We ran hybrid DFT (HSE06) on a substitutional Li impurity at the Mg site in rock-salt MgO (charge +1, spin 1, about Cs symmetry, nucleus: O with 6 Mg at 2.08 to 2.14 Å, 2.95 Å from the atom with the most spin, mean of 2 alike) (remark: HSE06, which gave the structure, may spread the hole too far) and found that its ¹⁷O isotropic hyperfine coupling constant is -1.30 MHz, its axial component of the ¹⁷O hyperfine tensor, (A∥ − A_iso)/2 is -3.63 MHz, its nuclear quadrupole coupling constant of ¹⁷O is -1.01 MHz, its asymmetry parameter η is 0.32, its atomic spin population (Voronoi partitioning) is 0.042 electrons and its s-projected spin magnetization within the atom's PAW sphere is 0.001 electrons.